{"compound": "antipolar orthorhombic (Pbca) ZrO2 with Ho on 6.25% of the cation sites and compensating vacancies on 1.56% of the O sites", "system": "stress-free, one quasi-random Zr30Ho2O63 cell", "method": "r2SCAN+rVV10", "cell volume normalised by the number of cation sites [Å3]": 34.01}
{"compound": "ferroelectric orthorhombic HfO2", "system": "defect pair of the oxygen self-interstitial and a titanium substitutional on hafnium (O_i–Ti_Hf), charge +1, spin 1/2, about C1 symmetry, nucleus: Hf with 7 O at 2.03 to 2.25 Å, 4.61 Å from the atom with the most spin", "method": "hybrid DFT (HSE06)", "remark": "this charge is never the stable one; the electron may be partly the host's own; the isotropic part lacks core polarization", "hafnium-177 hyperfine interaction tensor eigenvalue closest to zero [MHz]": 2.78, "¹⁷⁷Hf A-tensor eigenvalue of intermediate magnitude [MHz]": 2.80, "hafnium-177 hyperfine interaction tensor eigenvalue farthest from zero [MHz]": 4.35}
{"compound": "wurtzite GaN", "space_group": "P63mc", "system": "As on N's site next to Mn on Ga's site, in its lowest form at each charge", "method": "DD-r2SCAN", "remark": "not checked against measurements", "lowest diagonal component of the elastic dipole tensor in its principal axes, for charge state +1 and a Fermi level at the valence band edge (positive if it swells the crystal) [eV]": 13.0, "second-largest principal value of the elastic dipole tensor P_ij at q = +1 with the Fermi level at the valence band edge (positive sign for expansion) [eV]": 19.9, "largest principal value of the elastic dipole tensor in charge state +1 with the Fermi level at the VBM (positive for lattice expansion) [eV]": 27.3}
{"compound": "2H-MoTe2 (P63/mmc) with O on 1% of the Te sites (2.6×10²⁰ cm⁻³)", "system": "bulk layered crystal, periodic array of neutral dopants, at the undoped r2SCAN+rVV10 lattice, no spin-orbit coupling", "method": "LAK on r2SCAN+rVV10 geometries", "remark": "the same calculation in HSE06 missed its lab check", "calculated change in E_g with doping (host-like valence edge to host-like conduction edge) [eV]": -0.015}